Simulation summary

Crystal	Functional	Remark	Electron Schottky barrier [eV]	Hole Schottky barrier [eV]
Ir2Si–4H-SiC (0001) interface	r2SCAN with HSE06 band edges	this method failed its lab check	1.86	1.28